First-principles data

* CoPt12Zn3 [No. 123]: r2SCAN average QTAIM atomic volume of Co 9.7 Å³, average QTAIM atomic volume of Pt 16.4 Å³, average QTAIM atomic volume of Zn 9.7 Å³
* Rb3H3As2O8 [No. 1]: r2SCAN average QTAIM atomic volume of Rb 26.2 Å³, average QTAIM atomic volume of H 1.3 Å³, average QTAIM atomic volume of As 8.2 Å³, average QTAIM atomic volume of O 18.2 Å³
* Sr2AlSi [No. 38]: r2SCAN average QTAIM atomic volume of Sr 22.7 Å³, average QTAIM atomic volume of Al 32.6 Å³, average QTAIM atomic volume of Si 44.2 Å³
* Au3ZnGa [P21/m]: r2SCAN average QTAIM atomic volume of Au 20.4 Å³, average QTAIM atomic volume of Zn 11.9 Å³, average QTAIM atomic volume of Ga 13.6 Å³